Pd2CoFe(110) surface [Pmmm] (thickness t = 4.4 Å) was studied in GGA-PBE, where its net magnetic moment equals 1.5 μB/atom.
Co5Ru2Ge2Si2 [P3m1] was studied in GGA-PBEsol, where its net magnetic moment equals 0.2 μB/atom.
Within r²SCAN, ordered CoGe0.4Si0.6(101) surface [P4/mmm] (thickness t = 10.8 Å) is found to have a net magnetic moment of 0.2 μB/atom.
Within HSE, KCrF3 [C2/m] is found to have a net magnetic moment of 0.8 μB/atom.
Within AM05, Au2Co2YAs2 [Pm] is found to have a net magnetic moment of 0.0 μB/atom.
Within GGA-PBEsol, Ni4Rh [Immm] is found to have a net magnetic moment of 0.7 μB/atom.
Within LDA, a (100) slab of VLi2O2F (roughly 9 angstroms thick, using the ordered phase's crystallographic axes, outermost vanadium atoms replaced by iron) is found to have a net magnetic moment of 0.3 μB/atom.
CoRh [C2/m] was studied in r²SCAN, where its net magnetic moment equals 1.3 μB/atom.
The (001) surface of FeCo3 [P2/m] (8.1 Å film) was studied in GGA-PBEsol, where its net magnetic moment equals 1.9 μB/atom.
Within GGA-PBEsol, FeMo [Cmme] is found to have a net magnetic moment of 1.0 μB/atom.
Within GGA-PBEsol, Ni [Fm-3m] is found to have a net magnetic moment of 0.6 μB/atom. Experiment gives Ni (Fm-3m) a saturation moment per atom of 0.604 μB (fcc).
Within GGA-PBE, Ni3Fe6Ru2Ir [Cmmm] is found to have a net magnetic moment of 1.3 μB/atom.